* clean (0001) facet of Ru, bis(ethylcyclopentadienyl)ruthenium adsorbed on a full inhibitor layer of pyridine (bound by pyridine → pyridine*; 2.5 per nm²), less one molecule per cell,, 1.57 nm² slab cell, gas phase at 10 Pa: transition-state theory on optB88-vdW//r2SCAN+rVV10 (remark: not checked against measurements; with estimated vibrations) lg θeq for molecular adsorption at 250 °C, with no reactions considered -2.2